Simulation summary

MACE-MPA-0 (machine-learned potential) predicts that lutetium digermanate [Fd-3m, cubic] (on the lattice of Lu2Zr2O7) has a B0 of 80 GPa.
DFT (PBE) gives cubic columbium carbide a B0 of 301 GPa. Experimentally, it has a bulk modulus of 296 GPa.
SevenNet-l3i5 (machine-learned potential) gives ordered Sn0.5Ge0.25Si0.25O2 [Pm, monoclinic] a B0 of 203 GPa.
PET-MAD-S 1.6 (machine-learned potential) gives ordered Mg0.75Zn0.25Se0.25Te0.75 [R3m, rhombohedral] a B0 of 40 GPa.